{"compound": "MgSnO3", "space_group": "R3c", "method": "r²SCAN", "computed band gap volume deformation potential [eV]": -7.98, "hydrostatic pressure coefficient of Eg [meV per GPa]": 45.5, "computed dE_g^dir/d ln V [eV]": -8.02}
{"compound": "FeSe2", "space_group": "Pa-3", "method": "r²SCAN", "computed band gap volume deformation potential [eV]": 2.38, "hydrostatic pressure coefficient of Eg [meV per GPa]": -19.2, "computed dE_g^dir/d ln V [eV]": 2.23}
{"compound": "CdSiP2", "space_group": "I-42d", "method": "r²SCAN", "computed band gap volume deformation potential [eV]": 2.45, "hydrostatic pressure coefficient of Eg [meV per GPa]": -29.5, "computed dE_g^dir/d ln V [eV]": 2.45}
{"compound": "ZnSiSb₂", "space_group": "I4̄2d, no. 122", "method": "r²SCAN", "computed band gap volume deformation potential [eV]": -2.18, "hydrostatic pressure coefficient of Eg [meV per GPa]": 38.2, "computed dE_g^dir/d ln V [eV]": -6.92}
{"compound": "NiAu₂GeO₄", "space_group": "P2/m, no. 10", "method": "r²SCAN+U", "computed band gap volume deformation potential [eV]": -1.32, "hydrostatic pressure coefficient of Eg [meV per GPa]": 7.9, "computed dE_g^dir/d ln V [eV]": -2.43, "relative change in magnetic moments Δm/m at ΔV/V = +1% [%]": 0.01}